Simulation summary

compound & space group & system & experiment & method & result \\
\hline
Ta2MoAsP2 & Amm2 & - & - & DFT (r2SCAN) & density of electronic states g(E) within roughly 0.2 eV on either side of the Fermi level 0.447 states/eV per atom; direction-averaged Drude plasma frequency 3.648 eV; ρ_0λ averaged over transport directions 15.84 10⁻¹⁶ Ω m² \\
TiZrHfTeSe₅ & P1, No. 1 & - & - & DFT-LDA & density of electronic states g(E) within roughly 0.2 eV on either side of the Fermi level 0.242 states/eV per atom \\
Zn₂PdZr₃ & P4/mmm, No. 123 & - & - & DFT (PBEsol) & density of electronic states g(E) within roughly 0.2 eV on either side of the Fermi level 0.797 states/eV per atom; G_Hill 28.69 GPa; Hill-averaged Young's modulus 80.07 GPa; single-crystal elastic constant C11 141.0 GPa; single-crystal elastic constant C12 122.0 GPa; single-crystal elastic constant C13 118.2 GPa \\
CsCl-type RuSi & Pm-3m & -3.6% uniaxial strain along [111], other dimensions held & - & DFT-LDA & density of electronic states g(E) within roughly 0.2 eV on either side of the Fermi level 0.097 states/eV per atom \\
L12 Rh₃Ta & - & - & - & DFT-LDA & density of electronic states g(E) within roughly 0.2 eV on either side of the Fermi level 0.512 states/eV per atom; mean magnitude of the group velocity on the Fermi surface 5.491 10⁵ m/s \\
SnMn₂S₄ & Cmmm, No. 65 & +0.75% shear deformation between [010] and [100] & - & DFT (PBEsol) & density of electronic states g(E) within roughly 0.2 eV on either side of the Fermi level 0.121 states/eV per atom; max. atomic spin moment m_s 4.105 μB; strain energy per atom 0.122 meV atom⁻¹; shear stress 0.278 GPa \\
antiperovskite Mn₄N & Pm-3m, No. 221 & under 3 GPa & Mn4N (perovskite type, Pm-3m) at ambient pressure: ordered moment 0.9 μB (for Mn, Mn(f) site, antiparallel to Mn(e)) & PBEsol+SOC & density of electronic states g(E) within roughly 0.2 eV on either side of the Fermi level 1.182 states/eV per atom; max. atomic spin moment m_s 3.593 μB; largest magnitude of the atomic orbital moment μ_L 0.003 μB \\
In₂GeSTe₂ & P3m1, No. 156 & - & - & DFT (r2SCAN) & density of electronic states g(E) within roughly 0.2 eV on either side of the Fermi level 0.257 states/eV per atom \\